MS-PBEl run on RhTi3 (Pm-3n, No. 223) finished: heat of formation = -0.44 eV/atom
WC run on Al3Ga3P4As2 (P3m1, No. 156) finished: heat of formation = -0.45 eV/atom
DFT (PBEsol) run on Ta2BaO6 (P4/mmm, No. 123) finished: heat of formation = -3.07 eV/atom
r2SCAN+rVV10+SOC run on ordered SbSeI0.75Cl0.25 (Cm, No. 8) (remark: doubtful: it includes the strain energy of another functional's geometry) finished: heat of formation = -0.48 eV/atom
r2SCAN+rVV10 run on ordered HgPbAs0.5PSb0.5 (C2, No. 5) finished: heat of formation = 0.17 eV/atom
DFT (PBEsol) run on Ga3B2As4Sb (Imm2, No. 44) finished: heat of formation = 0.02 eV/atom
WC run on HfTa2B6 (P6/mmm, No. 191) finished: heat of formation = -0.82 eV/atom
r2SCAN meta-GGA run on GeMo3C3Sn (Amm2, No. 38) finished: heat of formation = 0.52 eV/atom
GAM run on NiPt2YB (P4/mmm, No. 123) finished: heat of formation = -0.50 eV/atom
OFR2 run on ScIrPtSn (I-4m2) finished: heat of formation = -0.80 eV/atom
SevenNet-0 (machine-learned potential) run on ordered AgInSe0.5S0.5Te (P1, No. 1) finished: heat of formation = -0.36 eV/atom
r2SCAN meta-GGA run on Zn3Pd2Sc (P6/mmm, No. 191) finished: heat of formation = -0.60 eV/atom
r2SCAN meta-GGA run on In2Ga3As3Bi2 (R3m, No. 160) finished: heat of formation = -0.19 eV/atom
DFT (PBEsol) run on ZrNbP2 (R3m) finished: heat of formation = -1.17 eV/atom
WC run on BaPbSe2 (P4/mmm) finished: heat of formation = -1.41 eV/atom
DFT (PBEsol) run on BaCaZn2In2 (P-3m1) finished: heat of formation = -0.39 eV/atom